Calculated properties

We ran PET-OMat-S (machine-learned potential) on Si substituting for P (site 1 of 3) in In8P3As2Sb3 (Cm) (1 in 9) and found that its substitution energy E<sub>sub</sub> is 1.10 eV. When an Ag<sub>Mg</sub> center in Cs<sub>3</sub>MgH<sub>5</sub> (cesium magnesium hydride) (I4/mcm) (sublattice concentration 1/4) is calculated with DFT-PBEsol, the substitution energy E<sub>sub</sub> is 2.19 eV. We ran PET-OMat-S (machine-learned potential) on B substituting for Se (site 3 of 3) in HfSe3 (P21/m) (1 in 24) (remark: doubtful: it includes the strain energy of another functional's geometry) and found that its substitution energy E<sub>sub</sub> is 4.08 eV. When a Pb<sub>Ru</sub> center in intermetallic RuAl<sub>2</sub> (Fddd) (sublattice concentration 1/8) is calculated with DFT-PBEsol, the substitution energy E<sub>sub</sub> is 6.04 eV.